trigonal O6 Pb1 Ti2 (space group No. 162) / HSE06 / theoretical band gap: 2.5 eV
ZnNiF6 (space group R-3) / r2SCAN+rVV10 / theoretical band gap: 1.9 eV
orthorhombic Ba(OH)<sub>2</sub>·H<sub>2</sub>O (space group No. 26) / evGW0 / theoretical band gap: 7.9 eV
BeSi2O5 (space group Ccc2) / DD-r2SCANH / theoretical band gap: 10.2 eV
rhombohedral Br6 Sn1 Zr1 (space group No. 148), start: r²SCAN / GW (G0W0 from r2SCAN) / theoretical band gap: 3.0 eV
triclinic BGGSe (space group No. 1) / HSE06 / theoretical band gap: 2.8 eV; vs lab value: BaGa2GeSe6 (R3): band gap = 2.81 eV
vacancy-ordered double perovskite cesium hafnium bromide / HSE06 / theoretical band gap: 4.4 eV
LiTlZn2S4 (space group I-4) / HSE06 / theoretical band gap: 2.2 eV
hexagonal LuAP (space group No. 194) / r2SCAN+rVV10 / theoretical band gap: 4.2 eV
tetragonal Li1 N2 Ta1 (space group No. 141) / r2SCAN / theoretical band gap: 0.3 eV
rhombohedral Al1 Ni3 Pu2 (space group No. 166) / r2SCAN / theoretical band gap: 0.0 eV
CdHfO3 (space group R3c) / HSE06 / theoretical band gap: 4.0 eV